DFT results

ordered Ba0.5Sr0.5FI [Imma, #74] by HSE06@PBE -> calculated E_gap 5.2 eV
Ge1 Mg1 N2(11-20) [R-3m, #166], d_slab = 5.9 Å by PBE -> ionisation energy 4.5 eV
Sr2FeO3F [P4/nmm] by PBE -> highest spin magnetic moment among all atomic sites 3.530 μB
Hf1 Ni3 [P6_3/mmc, #194], antimony substituting for hafnium (SbHf), 1 in every 6 substituted by PBEsol (remark: doubtful: it includes the strain energy of another functional's geometry) -> substitution energy E_sub 2.2 eV
ordered GeS0.5Se0.5 [P2_1/m, #11], 2D sheet, 3 layers thick by PBE (remark: doubtful) -> CBM effective mass 0.32 m₀
C1 N1 Nb4(010) [P2_1/m, #11], d_slab = 4.7 Å by r2SCAN+rVV10 -> D(E) averaged from about 0.2 eV below to about 0.2 eV above EF 0.655 states/eV per atom
Pb1 Si5 [P3m1, #156] by PBEsol -> average volume per atom 23 Å³ per atom
Re1 S8 Sn2 W1, 2D sheet by PBE -> mean nearest-neighbour (NN) spacing 2.441 Å, z_max − z_min of the atomic positions 3.161 Å, a 6.691 Å, unit cell dimension b 12.62 Å, mean Re–neighbor distance (6 nearest neighbors) 2.402 Å, mean W–neighbor distance (6 nearest neighbors) 2.430 Å
polar orthorhombic ZrO2, niobium substituting for zirconium (NbZr), Nb doping level: 25% by PBEsol -> a 5.223 Å, unit cell dimension b 5.021 Å, lattice parameter c 5.049 Å, avg. dopant–NN distance (7 neighbors) 2.105 Å, change in average atomic volume -1.800 %
ordered Pt2Ge1.5Si1.5 [P-6m2, #187] by PBE -> D(E) averaged from about 0.4 eV below to about 0.4 eV above EF 0.316 states/eV per atom
Al1 As3 Sc2(001) [Immm, #71], d_slab = 5.7 Å by PBEsol -> vacuum work function 4.0 eV
ordered MoSe0.5S1.5 [Cm, #8] by PBE+D3(BJ) -> a 11.02 Å, unit cell dimension b 6.364 Å, lattice parameter c 7.105 Å, crystallographic density Dx 5.682 g cm⁻³, mean nearest-neighbour (NN) spacing 2.419 Å, conventional unit cell angle β 120.6 °